Relaxed structures from a DFT study of an ordered alloy with Sn on 1 of 8 Al sites in AlN (P63mc); wurtzite structure, neutral Al7SnN8 cell of symmetry Cm, in tension along [0001]

They can include metastable forms, forms that only their symmetry keeps from distorting, and reference structures, such as a clean host or a free molecule. Many lattices were held, and may come from another functional.

The crystal with its guest (Al7SnN8), relaxed in r2SCAN with the lattice free:
{"group": "P3m1", "cell": {"a": 6.326, "c": 5.141}, "sites": [["Al", "1b", "1/3", "2/3", 0.5065], ["Al", "3d", 0.0006, 0.5003, 0.0019], ["Al", "3d", 0.343, 0.1715, 0.4998], ["N", "1a", 0, 0, 0.5528], ["N", "1b", "1/3", "2/3", 0.1275], ["N", "3d", 0.0019, 0.501, 0.6292], ["N", "3d", 0.3664, 0.1832, 0.1337], ["Sn", "1a", 0, 0, 0.0033]]}

The crystal with its guest (Al7SnN8, net moment 0.7 μB), relaxed in r2SCAN with the lattice free:
{"group": "P3m1", "cell": {"a": 6.322, "c": 5.148}, "sites": [["Al", "1b", "1/3", "2/3", 0.5062], ["Al", "3d", 0.0005, 0.5002, 0.0019], ["Al", "3d", 0.3424, 0.1712, 0.5002], ["N", "1a", 0, 0, 0.5465], ["N", "1b", "1/3", "2/3", 0.1274], ["N", "3d", 0.0017, 0.5008, 0.6293], ["N", "3d", 0.3663, 0.1832, 0.1347], ["Sn", "1a", 0, 0, 0.0054]]}

The crystal with its guest (Al7SnN8, net moment 0.7 μB), relaxed in r2SCAN with the lattice free:
{"group": "Cm", "cell": {"a": 10.981, "b": 6.295, "c": 5.146, "beta": 90.81}, "sites": [["Al", "2a", 0.1666, 0, 0.0017], ["Al", "2a", 0.332, 0, 0.494], ["Al", "2a", 0.3363, 0.5, 0.4919], ["Al", "4b", 0.0792, 0.2437, 0.5034], ["Al", "4b", 0.4168, 0.2488, 0.9964], ["N", "2a", 0.1634, 0.5, 0.449], ["N", "2a", 0.1655, 0, 0.3753], ["N", "2a", 0.3321, 0, 0.8725], ["N", "2a", 0.3556, 0.5, 0.8527], ["N", "4b", 0.0761, 0.2314, 0.8717], ["N", "4b", 0.4152, 0.2478, 0.3687], ["Sn", "2a", 0.1739, 0.5, 0.9984]]}

The crystal with its guest (Al7SnN8, net moment 0.8 μB), relaxed in r2SCAN with its tensile strain held at 1% and its other strains free:
{"group": "Cm", "cell": {"a": 10.954, "b": 6.284, "c": 5.198, "beta": 90.76}, "sites": [["Al", "2a", 0.1666, 0, 0.0021], ["Al", "2a", 0.3321, 0, 0.4943], ["Al", "2a", 0.3363, 0.5, 0.4934], ["Al", "4b", 0.0794, 0.2438, 0.5041], ["Al", "4b", 0.4168, 0.249, 0.9972], ["N", "2a", 0.1636, 0.5, 0.4493], ["N", "2a", 0.1655, 0, 0.374], ["N", "2a", 0.3322, 0, 0.8718], ["N", "2a", 0.3548, 0.5, 0.8524], ["N", "4b", 0.0762, 0.2314, 0.8703], ["N", "4b", 0.4153, 0.2481, 0.3679], ["Sn", "2a", 0.1735, 0.5, 0.9997]]}

The crystal with its guest (Al7SnN8, net moment 0.8 μB), relaxed in r2SCAN with its tensile strain held at 2.5% and its other strains free:
{"group": "Cm", "cell": {"a": 10.918, "b": 6.272, "c": 5.275, "beta": 90.6}, "sites": [["Al", "2a", "1/6", 0, 0.0021], ["Al", "2a", 0.3324, 0, 0.4945], ["Al", "2a", 0.3365, 0.5, 0.4963], ["Al", "4b", 0.0798, 0.2438, 0.5045], ["Al", "4b", 0.4167, 0.2493, 0.9982], ["N", "2a", 0.1643, 0.5, 0.4509], ["N", "2a", 0.1658, 0, 0.3721], ["N", "2a", 0.3325, 0, 0.8712], ["N", "2a", 0.3532, 0.5, 0.8535], ["N", "4b", 0.0761, 0.2304, 0.8675], ["N", "4b", 0.4156, 0.2485, 0.3673], ["Sn", "2a", 0.1722, 0.5, 0.0005]]}

The crystal with its guest (Al7SnN8, net moment 0.8 μB), relaxed in r2SCAN with its tensile strain held at 5% and its other strains free:
{"group": "Cm", "cell": {"a": 10.861, "b": 6.258, "c": 5.404, "beta": 90.16}, "sites": [["Al", "2a", 0.1666, 0, 0.0013], ["Al", "2a", 0.333, 0, 0.4943], ["Al", "2a", 0.3372, 0.5, 0.502], ["Al", "4b", 0.0809, 0.2439, 0.5043], ["Al", "4b", 0.4167, 0.2498, 0.9999], ["N", "2a", 0.1661, 0.5, 0.4542], ["N", "2a", 0.1666, 0, 0.3686], ["N", "2a", 0.3331, 0, 0.871], ["N", "2a", 0.3498, 0.5, 0.8579], ["N", "4b", 0.0758, 0.2281, 0.8623], ["N", "4b", 0.4163, 0.2493, 0.367], ["Sn", "2a", 0.1684, 0.5, 0.9997]]}

The crystal with its guest (Al7SnN8, net moment 0.9 μB), relaxed in r2SCAN with its tensile strain held at 7.5% and its other strains free:
{"group": "Cm", "cell": {"a": 10.814, "b": 6.244, "c": 5.532, "beta": 90.03}, "sites": [["Al", "2a", 0.1626, 0, 0.5048], ["Al", "2a", 0.1666, 0.5, 0.4926], ["Al", "2a", 0.3334, 0.5, 0.0002], ["Al", "4b", 0.0833, 0.2499, 0.0004], ["Al", "4b", 0.4186, 0.256, 0.5045], ["N", "2a", 0.1521, 0, 0.86], ["N", "2a", 0.1666, 0.5, 0.8723], ["N", "2a", 0.3332, 0.5, 0.3671], ["N", "2a", 0.3332, 0, 0.4554], ["N", "4b", 0.0833, 0.25, 0.3674], ["N", "4b", 0.4241, 0.2724, 0.8593], ["Sn", "2a", 0.3336, 0, 0.0004]]}

The crystal with its guest (Al7SnN8, net moment 0.9 μB), relaxed in r2SCAN with its tensile strain held at 10% and its other strains free:
{"group": "Cm", "cell": {"a": 10.797, "b": 6.228, "c": 5.661, "beta": 90.04}, "sites": [["Al", "2a", 0.1628, 0, 0.5053], ["Al", "2a", 0.1667, 0.5, 0.4878], ["Al", "2a", 0.3335, 0.5, 0.9991], ["Al", "4b", 0.0832, 0.2498, 0.9991], ["Al", "4b", 0.4186, 0.2557, 0.5051], ["N", "2a", 0.1526, 0, 0.8598], ["N", "2a", 0.1667, 0.5, 0.876], ["N", "2a", 0.3331, 0, 0.4574], ["N", "2a", 0.3337, 0.5, 0.3683], ["N", "4b", 0.0831, 0.2495, 0.3683], ["N", "4b", 0.4238, 0.2717, 0.8587], ["Sn", "2a", 0.3337, 0, 0.9997]]}

The crystal with its guest (Al7SnN8, net moment 0.9 μB), relaxed in r2SCAN with its tensile strain held at 12.5% and its other strains free:
{"group": "Cm", "cell": {"a": 10.783, "b": 6.225, "c": 5.79, "beta": 90.01}, "sites": [["Al", "2a", 0.163, 0, 0.507], ["Al", "2a", 0.1667, 0.5, 0.4661], ["Al", "2a", 0.3339, 0.5, 0.997], ["Al", "4b", 0.083, 0.249, 0.9971], ["Al", "4b", 0.4185, 0.2555, 0.5064], ["N", "2a", 0.1527, 0, 0.8585], ["N", "2a", 0.1666, 0.5, 0.8943], ["N", "2a", 0.3332, 0, 0.4616], ["N", "2a", 0.335, 0.5, 0.3702], ["N", "4b", 0.0825, 0.2475, 0.3703], ["N", "4b", 0.4237, 0.2712, 0.8585], ["Sn", "2a", 0.3335, 0, 0.9968]]}

The crystal with its guest (Al7SnN8, net moment 0.9 μB), relaxed in r2SCAN with its tensile strain held at 11.25% and its other strains free:
{"group": "Cm", "cell": {"a": 10.783, "b": 6.227, "c": 5.725, "beta": 90.01}, "sites": [["Al", "2a", 0.1629, 0, 0.506], ["Al", "2a", 0.1666, 0.5, 0.4787], ["Al", "2a", 0.3337, 0.5, 0.9985], ["Al", "4b", 0.0832, 0.2495, 0.9986], ["Al", "4b", 0.4185, 0.2557, 0.506], ["N", "2a", 0.1526, 0, 0.8588], ["N", "2a", 0.1666, 0.5, 0.8838], ["N", "2a", 0.3333, 0, 0.4592], ["N", "2a", 0.3342, 0.5, 0.3686], ["N", "4b", 0.0828, 0.2486, 0.3687], ["N", "4b", 0.4238, 0.2714, 0.8585], ["Sn", "2a", 0.3335, 0, 0.9986]]}

The crystal with its guest (Al7SnN8, net moment 0.9 μB), relaxed in r2SCAN with its tensile strain held at 11.87% and its other strains free:
{"group": "Cm", "cell": {"a": 10.78, "b": 6.224, "c": 5.757, "beta": 90.01}, "sites": [["Al", "2a", 0.1662, 0, 0.9981], ["Al", "2a", 0.3333, 0, 0.4745], ["Al", "2a", 0.3371, 0.5, 0.5063], ["Al", "4b", 0.0815, 0.2444, 0.5061], ["Al", "4b", 0.4169, 0.2506, 0.9981], ["N", "2a", 0.1655, 0, 0.3693], ["N", "2a", 0.1666, 0.5, 0.46], ["N", "2a", 0.3333, 0, 0.8872], ["N", "2a", 0.3475, 0.5, 0.8583], ["N", "4b", 0.0763, 0.2288, 0.8585], ["N", "4b", 0.4173, 0.2518, 0.3693], ["Sn", "2a", 0.1667, 0.5, 0.9981]]}

The crystal with its guest (Al7SnN8), relaxed in PBEsol with the lattice free:
{"group": "Cm", "cell": {"a": 10.99, "b": 6.331, "c": 5.147, "beta": 90.2}, "sites": [["Al", "2a", 0.167, 0, 0.9993], ["Al", "2a", 0.3328, 0, 0.4937], ["Al", "2a", 0.3381, 0.5, 0.4978], ["Al", "4b", 0.0803, 0.2428, 0.5008], ["Al", "4b", 0.4164, 0.2487, 0.9977], ["N", "2a", 0.166, 0.5, 0.4426], ["N", "2a", 0.1671, 0, 0.3724], ["N", "2a", 0.3328, 0, 0.8723], ["N", "2a", 0.3512, 0.5, 0.8635], ["N", "4b", 0.0755, 0.2278, 0.8687], ["N", "4b", 0.4158, 0.2479, 0.3703], ["Sn", "2a", 0.1689, 0.5, 0.9994]]}

The crystal with its guest (Al7SnN8), relaxed in PBEsol with its tensile strain held at 1% and its other strains free:
{"group": "Cm", "cell": {"a": 10.962, "b": 6.316, "c": 5.198, "beta": 90.19}, "sites": [["Al", "2a", 0.167, 0, 0], ["Al", "2a", 0.3329, 0, 0.4942], ["Al", "2a", 0.338, 0.5, 0.4989], ["Al", "4b", 0.0804, 0.2428, 0.5017], ["Al", "4b", 0.4164, 0.2488, 0.9985], ["N", "2a", 0.166, 0.5, 0.4425], ["N", "2a", 0.1671, 0, 0.3713], ["N", "2a", 0.3329, 0, 0.8714], ["N", "2a", 0.3509, 0.5, 0.8625], ["N", "4b", 0.0756, 0.2281, 0.8674], ["N", "4b", 0.4158, 0.2481, 0.3693], ["Sn", "2a", 0.1688, 0.5, 0.0013]]}

The crystal with its guest (Al7SnN8), relaxed in PBEsol with its tensile strain held at 2.5% and its other strains free:
{"group": "Cm", "cell": {"a": 10.926, "b": 6.297, "c": 5.275, "beta": 90.18}, "sites": [["Al", "2a", 0.167, 0, 0.0009], ["Al", "2a", 0.3329, 0, 0.4949], ["Al", "2a", 0.3379, 0.5, 0.5003], ["Al", "4b", 0.0805, 0.243, 0.5029], ["Al", "4b", 0.4164, 0.249, 0.9995], ["N", "2a", 0.166, 0.5, 0.4422], ["N", "2a", 0.167, 0, 0.3699], ["N", "2a", 0.333, 0, 0.8705], ["N", "2a", 0.3503, 0.5, 0.8613], ["N", "4b", 0.0758, 0.2284, 0.8658], ["N", "4b", 0.4159, 0.2484, 0.3681], ["Sn", "2a", 0.1686, 0.5, 0.0034]]}

The crystal with its guest (Al7SnN8), relaxed in PBEsol with its tensile strain held at 5% and its other strains free:
{"group": "Cm", "cell": {"a": 10.871, "b": 6.271, "c": 5.404, "beta": 90.1}, "sites": [["Al", "2a", 0.167, 0, 0.0017], ["Al", "2a", 0.3331, 0, 0.4949], ["Al", "2a", 0.3378, 0.5, 0.5029], ["Al", "4b", 0.0808, 0.2432, 0.5042], ["Al", "4b", 0.4165, 0.2492, 0.0008], ["N", "2a", 0.1663, 0.5, 0.4428], ["N", "2a", 0.167, 0, 0.368], ["N", "2a", 0.3331, 0, 0.8698], ["N", "2a", 0.349, 0.5, 0.8604], ["N", "4b", 0.076, 0.2285, 0.863], ["N", "4b", 0.4162, 0.2489, 0.3668], ["Sn", "2a", 0.1677, 0.5, 0.0058]]}

The crystal with its guest (Al7SnN8), relaxed in PBEsol with its tensile strain held at 7.5% and its other strains free:
{"group": "Cm", "cell": {"a": 10.829, "b": 6.251, "c": 5.533, "beta": 90.01}, "sites": [["Al", "2a", 0.1622, 0, 0.5052], ["Al", "2a", 0.1666, 0.5, 0.4939], ["Al", "2a", 0.333, 0.5, 0.0018], ["Al", "4b", 0.0835, 0.2506, 0.0016], ["Al", "4b", 0.4189, 0.2566, 0.505], ["N", "2a", 0.1523, 0, 0.8609], ["N", "2a", 0.1667, 0.5, 0.8702], ["N", "2a", 0.3329, 0.5, 0.3667], ["N", "2a", 0.3332, 0, 0.4438], ["N", "4b", 0.0835, 0.2505, 0.3665], ["N", "4b", 0.4239, 0.2718, 0.8607], ["Sn", "2a", 0.3335, 0, 0.0061]]}

The crystal with its guest (Al7SnN8), relaxed in PBEsol with its tensile strain held at 10% and its other strains free:
{"group": "Cm", "cell": {"a": 10.8, "b": 6.239, "c": 5.661, "beta": 90.08}, "sites": [["Al", "2a", 0.1623, 0, 0.5056], ["Al", "2a", 0.1666, 0.5, 0.4905], ["Al", "2a", 0.3331, 0.5, 0.0004], ["Al", "4b", 0.0835, 0.2502, 0.0013], ["Al", "4b", 0.4186, 0.2566, 0.5051], ["N", "2a", 0.153, 0, 0.8611], ["N", "2a", 0.1665, 0.5, 0.8737], ["N", "2a", 0.3331, 0, 0.4467], ["N", "2a", 0.3331, 0.5, 0.3664], ["N", "4b", 0.0832, 0.25, 0.3676], ["N", "4b", 0.4238, 0.2716, 0.8594], ["Sn", "2a", 0.334, 0, 0.0049]]}

The crystal with its guest (Al7SnN8), relaxed in PBEsol with its tensile strain held at 13.44% and its other strains free:
{"group": "Cm", "cell": {"a": 10.788, "b": 6.225, "c": 5.838, "beta": 90.05}, "sites": [["Al", "2a", 0.1664, 0, 0.9986], ["Al", "2a", 0.3332, 0, 0.4719], ["Al", "2a", 0.3373, 0.5, 0.5066], ["Al", "4b", 0.0812, 0.2441, 0.5062], ["Al", "4b", 0.4168, 0.2503, 0.9985], ["N", "2a", 0.1653, 0, 0.3698], ["N", "2a", 0.1666, 0.5, 0.4517], ["N", "2a", 0.3333, 0, 0.8891], ["N", "2a", 0.3473, 0.5, 0.8587], ["N", "4b", 0.0765, 0.2296, 0.86], ["N", "4b", 0.4172, 0.252, 0.3694], ["Sn", "2a", 0.1671, 0.5, 0.0016]]}

The crystal with its guest (Al7SnN8), relaxed in PBEsol with its tensile strain held at 13.13% and its other strains free:
{"group": "Cm", "cell": {"a": 10.786, "b": 6.227, "c": 5.822, "beta": 90.01}, "sites": [["Al", "2a", 0.1627, 0, 0.5069], ["Al", "2a", 0.1667, 0.5, 0.468], ["Al", "2a", 0.3337, 0.5, 0.9996], ["Al", "4b", 0.0832, 0.2495, 0.9997], ["Al", "4b", 0.4187, 0.256, 0.5069], ["N", "2a", 0.1528, 0, 0.8597], ["N", "2a", 0.1666, 0.5, 0.8925], ["N", "2a", 0.3333, 0, 0.4512], ["N", "2a", 0.3349, 0.5, 0.3682], ["N", "4b", 0.0826, 0.2476, 0.3683], ["N", "4b", 0.4236, 0.2708, 0.8593], ["Sn", "2a", 0.3334, 0, 0.0017]]}

The crystal with its guest (Al7SnN8), relaxed in PBEsol with its tensile strain held at 12.5% and its other strains free:
{"group": "Cm", "cell": {"a": 10.786, "b": 6.227, "c": 5.79, "beta": 90.01}, "sites": [["Al", "2a", 0.1666, 0, 0.9998], ["Al", "2a", 0.3333, 0, 0.4791], ["Al", "2a", 0.3374, 0.5, 0.5063], ["Al", "4b", 0.0813, 0.2439, 0.5062], ["Al", "4b", 0.4167, 0.25, 0.9997], ["N", "2a", 0.1658, 0, 0.3683], ["N", "2a", 0.1667, 0.5, 0.4498], ["N", "2a", 0.3333, 0, 0.8832], ["N", "2a", 0.3472, 0.5, 0.8594], ["N", "4b", 0.0764, 0.2293, 0.8595], ["N", "4b", 0.4171, 0.2512, 0.3682], ["Sn", "2a", 0.1667, 0.5, 0.003]]}

The crystal with its guest (Al7SnN8), relaxed in RPBE with the lattice free:
{"group": "Cm", "cell": {"a": 11.111, "b": 6.415, "c": 5.21, "beta": 90.01}, "sites": [["Al", "2a", 0.1618, 0, 0.5002], ["Al", "2a", 0.1667, 0.5, 0.4936], ["Al", "2a", 0.333, 0.5, 0.9981], ["Al", "4b", 0.0835, 0.2505, 0.9981], ["Al", "4b", 0.4191, 0.2574, 0.5003], ["N", "2a", 0.15, 0, 0.8665], ["N", "2a", "1/6", 0.5, 0.8726], ["N", "2a", 0.3323, 0.5, 0.371], ["N", "2a", 0.3333, 0, 0.4438], ["N", "4b", 0.0838, 0.2516, 0.371], ["N", "4b", 0.425, 0.2749, 0.8666], ["Sn", "2a", 0.3333, 0, 0.9982]]}

The crystal with its guest (Al7SnN8), relaxed in RPBE with its tensile strain held at 1% and its other strains free:
{"group": "P3m1", "cell": {"a": 6.4, "c": 5.262}, "sites": [["Al", "1a", 0, 0, 0.506], ["Al", "3d", 0.0096, 0.5048, 0.4989], ["Al", "3d", 0.1664, 0.3327, 0.0012], ["N", "1a", 0, 0, 0.128], ["N", "1c", "2/3", "1/3", 0.5559], ["N", "3d", 0.0327, 0.5164, 0.1346], ["N", "3d", 0.1657, 0.3315, 0.63], ["Sn", "1c", "2/3", "1/3", 0]]}

The crystal with its guest (Al7SnN8), relaxed in RPBE with its tensile strain held at 2.5% and its other strains free:
{"group": "P3m1", "cell": {"a": 6.381, "c": 5.341}, "sites": [["Al", "1b", "1/3", "2/3", 0.5057], ["Al", "3d", 0.1669, 0.3338, 0.0004], ["Al", "3d", 0.324, 0.162, 0.4978], ["N", "1b", "1/3", "2/3", 0.1288], ["N", "1c", "2/3", "1/3", 0.556], ["N", "3d", 0.1675, 0.3349, 0.631], ["N", "3d", 0.3013, 0.1507, 0.136], ["Sn", "1c", "2/3", "1/3", 0.998]]}

The crystal with its guest (Al7SnN8), relaxed in RPBE with its tensile strain held at 5% and its other strains free:
{"group": "Cm", "cell": {"a": 11.006, "b": 6.353, "c": 5.471, "beta": 90.01}, "sites": [["Al", "2a", 0.1623, 0, 0.5038], ["Al", "2a", 0.1667, 0.5, 0.4942], ["Al", "2a", 0.3332, 0.5, 0.0003], ["Al", "4b", 0.0834, 0.2502, 0.0004], ["Al", "4b", 0.4189, 0.2567, 0.5037], ["N", "2a", 0.1512, 0, 0.8621], ["N", "2a", 0.1667, 0.5, 0.8712], ["N", "2a", 0.3328, 0.5, 0.3677], ["N", "2a", 0.3333, 0, 0.4447], ["N", "4b", 0.0836, 0.2509, 0.3678], ["N", "4b", 0.4244, 0.2732, 0.8621], ["Sn", "2a", 0.3333, 0, 0.0041]]}

The crystal with its guest (Al7SnN8), relaxed in RPBE with its tensile strain held at 7.5% and its other strains free:
{"group": "Cm", "cell": {"a": 10.973, "b": 6.334, "c": 5.601, "beta": 90.0}, "sites": [["Al", "2a", 0.1625, 0, 0.5044], ["Al", "2a", 0.1667, 0.5, 0.4917], ["Al", "2a", 0.3332, 0.5, 0.0001], ["Al", "4b", 0.0834, 0.2502, 0.0002], ["Al", "4b", 0.4188, 0.2564, 0.5043], ["N", "2a", 0.1516, 0, 0.8609], ["N", "2a", "1/6", 0.5, 0.8727], ["N", "2a", 0.3331, 0.5, 0.3678], ["N", "2a", 0.3333, 0, 0.4471], ["N", "4b", 0.0835, 0.2504, 0.3679], ["N", "4b", 0.4242, 0.2725, 0.8608], ["Sn", "2a", 0.3333, 0, 0.0046]]}

The crystal with its guest (Al7SnN8, net moment 0.3 μB), relaxed in RPBE with its tensile strain held at 10% and its other strains free:
{"group": "P3m1", "cell": {"a": 6.319, "c": 5.731}, "sites": [["Al", "1c", "2/3", "1/3", 0.513], ["Al", "3d", 0.1627, 0.3253, 0.495], ["Al", "3d", 0.3334, 0.1667, 0.0009], ["N", "1b", "1/3", "2/3", 0.5498], ["N", "1c", "2/3", "1/3", 0.1237], ["N", "3d", 0.152, 0.3041, 0.1397], ["N", "3d", 0.333, 0.1665, 0.6314], ["Sn", "1b", "1/3", "2/3", 0.9967]]}

The crystal with its guest (Al7SnN8), relaxed in RPBE with its tensile strain held at 8.75% and its other strains free:
{"group": "Cm", "cell": {"a": 10.956, "b": 6.327, "c": 5.666, "beta": 90.0}, "sites": [["Al", "2a", 0.1668, 0, 0.9996], ["Al", "2a", 0.3333, 0, 0.489], ["Al", "2a", 0.3375, 0.5, 0.5049], ["Al", "4b", 0.0813, 0.2438, 0.5049], ["Al", "4b", 0.4166, 0.2499, 0.9997], ["N", "2a", 0.1667, 0.5, 0.4486], ["N", "2a", 0.1667, 0, 0.3681], ["N", "2a", 0.3334, 0, 0.8746], ["N", "2a", 0.3482, 0.5, 0.8605], ["N", "4b", 0.0759, 0.2278, 0.8605], ["N", "4b", 0.4167, 0.25, 0.3681], ["Sn", "2a", 0.1666, 0.5, 0.004]]}

The crystal with its guest (Al7SnN8, net moment 0.4 μB), relaxed in RPBE with its tensile strain held at 11.25% and its other strains free:
{"group": "Cm", "cell": {"a": 10.938, "b": 6.315, "c": 5.796, "beta": 90.01}, "sites": [["Al", "2a", 0.1666, 0, 0.9981], ["Al", "2a", 0.3333, 0, 0.4758], ["Al", "2a", 0.3372, 0.5, 0.5059], ["Al", "4b", 0.0814, 0.2442, 0.5059], ["Al", "4b", 0.4167, 0.2502, 0.998], ["N", "2a", 0.1658, 0, 0.3697], ["N", "2a", 0.1666, 0.5, 0.4522], ["N", "2a", 0.3333, 0, 0.8854], ["N", "2a", 0.3478, 0.5, 0.8596], ["N", "4b", 0.0761, 0.2284, 0.86], ["N", "4b", 0.4171, 0.2513, 0.3695], ["Sn", "2a", 0.1667, 0.5, 0.0025]]}

The crystal with its guest (Al7SnN8, net moment 0.5 μB), relaxed in RPBE with its tensile strain held at 12.18% and its other strains free:
{"group": "Cm", "cell": {"a": 10.935, "b": 6.316, "c": 5.845, "beta": 90.01}, "sites": [["Al", "2a", 0.1629, 0, 0.5071], ["Al", "2a", 0.1666, 0.5, 0.4588], ["Al", "2a", 0.3339, 0.5, 0.9974], ["Al", "4b", 0.0831, 0.2493, 0.9972], ["Al", "4b", 0.4185, 0.2555, 0.5069], ["N", "2a", 0.1523, 0, 0.8597], ["N", "2a", 0.1667, 0.5, 0.8994], ["N", "2a", 0.3333, 0, 0.4541], ["N", "2a", 0.3352, 0.5, 0.3704], ["N", "4b", 0.0824, 0.2471, 0.3702], ["N", "4b", 0.4238, 0.2715, 0.8595], ["Sn", "2a", 0.3334, 0, 0.0014]]}

The crystal with its guest (Al7SnN8, net moment 0.4 μB), relaxed in RPBE with its tensile strain held at 11.58% and its other strains free:
{"group": "Cm", "cell": {"a": 10.934, "b": 6.316, "c": 5.814, "beta": 90.0}, "sites": [["Al", "2a", 0.1628, 0.5, 0.4937], ["Al", "2a", 0.1666, 0, 0.5293], ["Al", "2a", 0.3336, 0, 0.0021], ["Al", "4b", 0.0832, 0.2503, 0.0023], ["Al", "4b", 0.4186, 0.2443, 0.4939], ["N", "2a", 0.1522, 0.5, 0.1401], ["N", "2a", 0.1667, 0, 0.1102], ["N", "2a", 0.3333, 0.5, 0.5472], ["N", "2a", 0.3345, 0, 0.6301], ["N", "4b", 0.0828, 0.2518, 0.6303], ["N", "4b", 0.4238, 0.2284, 0.1403], ["Sn", "2a", 0.3333, 0.5, 0.9979]]}

The crystal with its guest (Al7SnN8, net moment 0.4 μB), relaxed in RPBE with its tensile strain held at 11.87% and its other strains free:
{"group": "Cm", "cell": {"a": 10.938, "b": 6.314, "c": 5.829, "beta": 90.0}, "sites": [["Al", "2a", 0.1629, 0.5, 0.4935], ["Al", "2a", 0.1667, 0, 0.5354], ["Al", "2a", 0.3337, 0, 0.0022], ["Al", "4b", 0.0832, 0.2505, 0.0022], ["Al", "4b", 0.4185, 0.2443, 0.4935], ["N", "2a", 0.1522, 0.5, 0.1402], ["N", "2a", 0.1667, 0, 0.1055], ["N", "2a", 0.3333, 0.5, 0.5463], ["N", "2a", 0.3349, 0, 0.6303], ["N", "4b", 0.0826, 0.2523, 0.6303], ["N", "4b", 0.4239, 0.2284, 0.1402], ["Sn", "2a", 0.3333, 0.5, 0.9986]]}
